Sr(OH)2·H2O in Pm, compare: structure by DFT-PBEsol => PBEsol equilibrium volume 9.53 Å3/atom, PBEsol formation energy -1.596 eV per atom [experimental value: Sr(OH)2(H2O) (Pmc21): formation enthalpy = -302.3 kcal/mol (298 K)]
K2OsCOBr5 in Pnma by r²SCAN+rVV10 => net spin moment 0.00 Bohr magnetons per atom
Rb2Zn3O4 in C2/c by DD-r²SCANH with spin-orbit coupling => theoretical band gap Eg 4.37 eV
Li2YBiI6 in P21/m by r²SCAN+D4 => D_calc 4.86 g/cc
La3ThPSe5 in P21/m by DFT-HSE06 => theoretical band gap Eg 0.71 eV
HfMoO5 in C2/c by DFT-PBE => volume per atom 17.6 Å3/atom
KVTe2 in P21/m by DFT-PBE => maximum atomic magnetic moment μ_max 2.00 Bohr magnetons, saturation magnetisation μ_0M_s 0.20 T, energy change from FM to the most stable non-FM ordering 0.0 meV per magnetic atom
Rb2RuSF4 in P4/mmm by HSE06+D3 => net spin moment 0.25 Bohr magnetons per atom
Sc2Zr3Sb3 in P63/mcm by DFT-r2SCAN => maximum atomic magnetic moment μ_max 0.33 Bohr magnetons, saturation magnetisation μ_0M_s 0.10 T, Fermi-level spin polarization magnitude 28 %, energy change from FM to the most stable non-FM ordering 1 meV per magnetic atom
NiCoF6 in P21/c by r²SCAN+U => theoretical band gap Eg 1.54 eV
GdPd3 in Pm-3m by DFT-r2SCAN => compression modulus 135 GPa
Ca2Mg3CdAs4 in P3m1 by DFT-HSE06 => theoretical band gap Eg 1.81 eV